| Formula | Symmetry | System | Functional | Remark | Result |
|---|---|---|---|---|---|
| Ti$_2$PdBi intermetallic | I4/mmm, No. 139 | - | a learned potential, on a structure that the potential relaxed and DFT didn't | - | volume after relaxation with a machine-learning interatomic potential instead of DFT 20.99 Å³ per atom; ΔE$_f$ with both energy and relaxation from an ML potential instead of DFT -0.138 eV per atom; energy relative to competing phases from a machine-learning potential, on a geometry optimized with the potential but not with DFT 265 meV/atom |
| mercury cadmium phosphide HgCdP$_4$ | Pc, No. 7 | - | r2SCAN+rVV10 | - | enthalpy of formation -0.07 eV per atom |
| Ti$_7$Ta$_2$Pd$_{11}$ intermetallic | P4mm, No. 99 | non-spin-polarized | r2SCAN meta-GGA | - | density ρ 9.89 g/cm^3; cohesive energy 5.22 eV per atom; DOS at E$_F$ 0.685 per eV per atom |
| Cu$_3$VO$_4$ (copper(I) orthovanadate) | P-1, No. 2 | - | r2SCAN+U | - | elastic shear modulus 38 GPa; Young's modulus of elasticity 103 GPa |
| Ir3Pd13Sb16 | P2/m | - | r2SCAN meta-GGA | - | net magnetic moment μ 0.00 μ_B/atom |
| Mn$_3$Ba$_2$Rb$_2$TeO$_{12}$ | P-3m1, No. 164 | - | r2SCAN+U | - | atomic volume 14.8 Å³ per atom |
| Sc15Zr21B4C36 | Cm | (001) surface | RPBE | on the second side of (001), with the saddle 0.30 eV below the gas | E$_a$(H$_2$O(g) dissociative adsorption, RPBE) 0.00 eV |
| double perovskite RuLa$_2$LiO$_6$ | - | (100) facet | r2SCAN meta-GGA | - | γ$_{surf}$ 1.07 J/m2 |